DFT results

Fe5Ni6Ge, (001) film, about 10 Å thick (on the ordered crystal's own axes), with Co for the outermost Fe by GAM -> total magnetic moment per atom 1.29 μB per atom
TiTa3C4, slab cut parallel to the (11-20) plane, parent-cubic {110} orientation, with a thickness of about 8 Å by EV93 -> calculated bandgap 0.00 eV
LaCoPbGeSi (space group Imm2) by HSE06 -> average DOS within approximately ±0.4 eV of the Fermi level 0.296 states/eV per atom, mixing enthalpy with respect to I4mm LaCoGe2Si and I4mm LaCoPb2Si 47.88 meV atom⁻¹
In3GaTe4 (space group R-3m), (11-20) surface, 10.7 Å film by HSE06 (remark: doubtful: it includes the strain energy of another functional's geometry) -> surface energy per unit area 0.21 J/m2
CuAg9 (space group C2/m) by r2SCAN -> unit cell dimension a 19.93 Å, unit cell dimension b 2.911 Å, c 5.837 Å, ρ 10.26 g/cc, mean NN distance 2.812 Å, lattice parameter β (conventional cell) 98.45 deg
Sn2NiAuBa(100) surface (space group P4/nmm), film 7.0 angstroms in thickness by HSE06 -> calculated bandgap 0.00 eV
YSc3CNS2 (space group C2/m) by LDA -> average DOS within approximately ±0.4 eV of the Fermi level 0.259 states/eV per atom
Hf3PTe3 (space group P21/m), Se substituting for Te (4-fold site), 1 in 12 by r2SCAN -> average DOS within approximately ±0.4 eV of the Fermi level 0.339 states/eV per atom
CuRuSrO5 (space group C2/c), point defect Ru_Cu×, 32-atom supercell by r2SCAN -> average DOS within approximately ±0.4 eV of the Fermi level 0.644 states/eV per atom
HfLa2MgO6(11-20) surface (space group R-3), film 5.7 angstroms in thickness by SevenNet-l3i5 (machine-learned potential) -> surface energy per unit area 0.89 J/m2
Ag6Al (space group C2/m), (001) surface, 12.6 Å film by HSE06 -> average DOS within approximately ±0.2 eV of the Fermi level 0.235 states/eV per atom
Al3Rh2Fe (space group P4/mmm), point defect v_Rh×, 24-atom supercell by LDA -> average DOS within approximately ±0.4 eV of the Fermi level 0.552 states/eV per atom